formula  case  functional  Wiberg bond order between the central Si and the leaving C  q_IAO(central Si) [e]  leaving-carbon IAO charge [e]  Wiberg bond index of the forming Si–O bond
first transition state in the aqueous cleavage of the Si-C bond of Si(OH)3-CH2SiH3 (a cluster model of SiC or SiCO) by water  3 further explicit waters, in pure water, associative path; at this point: Si-O forms and 2 H transfers  ωB97M-V/SMD//B3LYP-D4  0.74  1.76  -1.10  0.48